orthorhombic MgZr3N in Pmmm, #47 by HISS => average DOS within approximately ±0.4 eV of the Fermi level 0.400 states/eV per atom
triclinic AgCu3In in P-1, #2, neutral vacant indium site (VIn), 30-atom cell by DFT-HSE06 => average DOS within approximately ±0.4 eV of the Fermi level 0.252 states/eV per atom
orthorhombic TcBr3 in Pmmn, #59, tungsten on the technetium site (WTc), 25% W by DFT (LDA) => average DOS within approximately ±0.4 eV of the Fermi level 0.805 states/eV per atom
tetragonal MgZrRuRh in P4mm, #99, copper on the magnesium site (CuMg), 1 in 8 by DFT-HSE06 => average DOS within approximately ±0.4 eV of the Fermi level 0.350 states/eV per atom
rhombohedral Ti5C4O in R-3m, #166, nitrogen on the carbon site (NC) (site 1 of 2), 1 in 16 by DFT-PBEsol => average DOS within approximately ±0.4 eV of the Fermi level 0.380 states/eV per atom
beta-Ti3Au, molybdenum on the titanium site (MoTi), 1 in 24 by DFT-PBEsol => average DOS within approximately ±0.4 eV of the Fermi level 1.022 states/eV per atom
cubic V6AlSn in Pm-3, #200, neutral vacant tin site (Va_Sn), 32-atom cell by DFT (LDA) (remark: doubtful: the average over energy may be far from the value at the Fermi level itself, and can even change the other way) => average DOS within approximately ±0.4 eV of the Fermi level 1.554 states/eV per atom
tetragonal Ag7Cu in I4/mmm, #139, neutral vacant copper site (VCu), 32-atom cell by DFT (LDA) => average DOS within approximately ±0.4 eV of the Fermi level 0.279 states/eV per atom
MoSi2-type Ti2Pd in I4/mmm by DFT-HSE06 => average DOS within approximately ±0.4 eV of the Fermi level 0.508 states/eV per atom
trigonal RuCu3Al6 in P3m1, #156 by DFT-HSE06 => average DOS within approximately ±0.4 eV of the Fermi level 0.176 states/eV per atom
tetragonal Hf5ScMn2Ru4 in I4/mmm, #139 by DFT-PBEsol => average DOS within approximately ±0.4 eV of the Fermi level 0.658 states/eV per atom, spin polarisation near the Fermi level -33.70 %, maximum local spin moment 0.729 μB, E_mix (ref. Sc3MnRu2 and Hf3MnRu2, both P4/mmm) -11.38 meV/atom
cubic perovskite BaNbO3 in Pm-3m, La substituting for Nb, 1 in 7 by optB88-vdW => average DOS within approximately ±0.4 eV of the Fermi level 0.233 states/eV per atom
tetragonal BaMg6Al2 in P4/mmm, #123 by TM => average DOS within approximately ±0.4 eV of the Fermi level 0.443 states/eV per atom
tetragonal MgTi2Nb in P4/mmm, #123, hafnium on the titanium site (HfTi), 1 in 16 by HISS => average DOS within approximately ±0.4 eV of the Fermi level 0.895 states/eV per atom
tetragonal CoPd5As in P4/mmm, #123, neutral vacant cobalt site (VCo), 28-atom cell by r²SCAN+rVV10 => average DOS within approximately ±0.4 eV of the Fermi level 0.520 states/eV per atom, spin polarisation near the Fermi level -1.39 %, total magnetic moment per cell 3.041 μB, maximum local spin moment 2.482 μB
rhombohedral ScZr4Se8 in R-3m, #166, neutral vacant zirconium site (VZr) (site 2 of 2), 26-atom cell by GFN1-xTB (tight binding) (remark: doubtful: it relaxed to a cell whose proportions differ from the given one's by over 8%) => average DOS within approximately ±0.4 eV of the Fermi level 2.266 states/eV per atom
Ta4GaGeC2 in P-6m2, Zr substituting for Ta (site 2 of 2), 1 in 16 by DFT-PBEsol => average DOS within approximately ±0.4 eV of the Fermi level 0.407 states/eV per atom
orthorhombic RuPt4NiGe4 in Amm2, #38 by HISS => average DOS within approximately ±0.4 eV of the Fermi level 0.339 states/eV per atom
tetragonal Ti2PtCu in P4/mmm, #123, neutral carbon interstitial defect (C_i), 32-atom cell by DFT-PBEsol => average DOS within approximately ±0.4 eV of the Fermi level 0.974 states/eV per atom
cubic Ti3Zn3N in Fd-3m, #227, boron on the nitrogen site (BN), 1 in 4 by r²SCAN+D3(BJ) => average DOS within approximately ±0.4 eV of the Fermi level 0.675 states/eV per atom
tetragonal Mg2ZrPt3 in P4/mmm, #123 by DFT-HSE06 => average DOS within approximately ±0.4 eV of the Fermi level 0.373 states/eV per atom
cubic IrCuAl2 in Fm-3m, #225, lead on the aluminum site (PbAl), 1 in 16 by DFT-HSE06 => average DOS within approximately ±0.4 eV of the Fermi level 0.310 states/eV per atom
triclinic Zr5W in P-1, #2 by DFT-HSE06 => average DOS within approximately ±0.4 eV of the Fermi level 0.988 states/eV per atom
hexagonal Ni6CoPt in P-6m2, #187 by DFT (LDA) => average DOS within approximately ±0.4 eV of the Fermi level 1.589 states/eV per atom, spin polarisation near the Fermi level -60.63 %, maximum local spin moment 1.796 μB